Calculated properties

When Mg<sub>5</sub>TiZr<sub>4</sub> (space group P4/mmm, No. 123) (+2% biaxial strain in (001), no Poisson relaxation) is calculated with DFT-HSE06, the computed band gap is 0.00 eV.
When CdRbSbCl<sub>6</sub> (space group P312, No. 149) is calculated with DFT-HSE06, the lattice constant a is 6.934 Å, the lattice constant c is 7.265 Å, the density is 2.922 g/cm³, the mean distance to the nearest neighbour is 2.731 Å, the shortest distance from Cl to its first shell of neighbours is 2.653 Å and the longest distance from Cl to its first shell of neighbours is 2.661 Å.